Computed values

DFT-PBE gives trigonal BaSi₂ [P3̄m1, No. 164] (shear strain of +4.5% between the [112̄0] and [0001] directions) (remark: doubtful) a mean magnitude of the group velocity on the Fermi surface of 5.439 10⁵ m/s.

PET-OMat-S (machine-learned potential) gives zinc-blende MnN [F4̄3m, No. 216] ((110)-plane biaxial strain: +1%) a volume per atom of 10.0 Å^3/atom.

LDA+U gives Pb₂ZrTiO₆ [R3m, No. 160] (remark: doubtful: it includes the strain energy of another functional's geometry) a total energy with respect to the Amm2 structure of -19.63 meV atom⁻¹.

rigid-ion Morse (force field) gives MgZnSiO₄ [Imma, No. 74] (+2.4% [010] uniaxial strain, lateral dimensions fixed) a strain energy per atom of 5.264 meV atom⁻¹ and a uniaxial stress (+ tensile, − compressive) of 7.143 GPa.

DFT-PBE predicts that PbMnO₃ [P6₃/mmc, No. 194] has a calculated density of 7.833 g/cm^3, a mean nearest-neighbour distance of 2.088 Å, an a of 5.553 Å, a c lattice constant of 4.923 Å and a ⟨dNN⟩ (Pb site, 12-fold coordination) of 2.897 Å.

DFT-PBEsol gives Cu₂CdZnO₄ [P4/mmm, No. 123] a single-crystal elastic constant C33 of 230.9 GPa, a single-crystal elastic constant C44 of 48.72 GPa, a Poisson's ratio (Hill) of 0.384, a longitudinal acoustic velocity (polycrystalline average) of 5.664 km/s, a S-wave velocity of the polycrystalline material of 2.461 km/s and a Debye temperature (elastic) of 378.7 K.

MACE-MPA-0 (machine-learned potential) predicts that Hg2MgSTe2 [Imm2] (+2% uniaxial strain along [100], other dimensions held) (remark: without LO-TO splitting) has a highest optical phonon frequency at Γ of 251 1/cm.

DFT (LDA) predicts that InGaScAlO6 [R3] (-0.5% uniaxial strain along [0001]) has an electron effective mass of 0.36 m_e.